1. methyl-terminated amorphous SiO₂ with residual OH (2.8 Si-CH₃ and 1.4 OH per nm²), a model of SiOCH, reaction iPrOH → OiPr* + H* (by O-H scission, opening one of the surface's Si-O bonds; iPrOH = isopropanol), 1.45 nm² surface unit cell, gas-phase pressure of 10 Pa: transition-state theory on HSE06-D3(BJ)//r2SCAN+rVV10 (remark: r2SCAN+rVV10 missed its lab check on sticking probabilities; one patch of a glass that a learned potential made; the product can fall back, so it assumes a further step that takes 1 s; the slab may have a lower form; with estimated vibrations) log10 of the net rate per site in s⁻¹, ignoring competing reactions (150 °C) -13.0, log10 of the net rate per site in s⁻¹, ignoring competing reactions (250 °C) -13.3, log10 of the net rate per site in s⁻¹, ignoring competing reactions (350 °C) -13.4, log10 of the net rate per site in s⁻¹, ignoring competing reactions (450 °C) -13.6